Calculated properties

formula, symmetry, system, theory, result
AlSb (aluminium antimonide), #166, under 4 GPa, DFT (LDA), average DOS within approximately ±0.2 eV of the Fermi level 0.489 states/eV per atom; mean Fermi velocity ⟨vF⟩ 14.12 10⁵ m/s
CrAu3, #221, "+2% (001) biaxial strain, out-of-plane dimension fixed", TM, average DOS within approximately ±0.2 eV of the Fermi level 0.449 states/eV per atom; mean Fermi velocity ⟨vF⟩ 5.318 10⁵ m/s; spin polarization near EF 2.87 %; largest on-site spin moment 3.815 Bohr magnetons
anti-CdI2-type dititanium monoxide, -, +4.5% shear deformation between [0001] and [1-100], revTPSS, average DOS within approximately ±0.2 eV of the Fermi level 0.359 states/eV per atom; mean Fermi velocity ⟨vF⟩ 3.908 10⁵ m/s
Ir8Ni, #139, "+1.5% strain along [100], no Poisson relaxation", HSEsol+SOC, average DOS within approximately ±0.2 eV of the Fermi level 0.868 states/eV per atom